First-principles data

BaAg2Au (space group #166) by r²SCAN => average net Bader charge per Ba atom 1.31 e, average net Bader charge per Ag atom -0.31 e, average net Bader charge per Au atom -0.69 e